Simulation summary

At the r2SCAN+rVV10 level, one Br atom on free-standing graphene with a divacancy whose 4 rim atoms each carry one H (remark: r2SCAN+rVV10 missed the one such barrier measured) shows an energy at the translocation transition state referenced to the gas-phase atom of 3.47 eV, an energy of the penetration transition state referenced to ½ Br₂ of 4.62 eV and an energy at the transition state for passing through, with respect to adsorption on the pristine sheet of 4.21 eV.

At the r2SCAN+rVV10 level, an isolated H atom on unsupported graphene containing an SW(55-77) defect (remark: r2SCAN+rVV10 missed the one such barrier measured; bonds of the sheet break open) shows an energy at the translocation transition state referenced to the gas-phase atom of 1.04 eV, an energy of the penetration transition state referenced to ½ H₂ of 3.36 eV and an energy at the transition state for passing through, with respect to adsorption on the pristine sheet of 1.89 eV.